First-principles data

Q: What does r2SCAN ΔSCF on r2SCAN+rVV10 geometries give for an O atom (in O3; bonded to O, and to Si of the surface) of reacted O3 (turned into ClO3 (with Cl from the slab, on Si)) on α-cristobalite SiO2(101) at a surface chlorine coverage of 4.9 nm⁻² (coverage 0.61 per nm²) (remark: its lab check passed, but had no case like this; other products may be lower)?
A: The initial-state contribution to the substrate-referenced oxygen 1s binding-energy shift is 1.00 eV.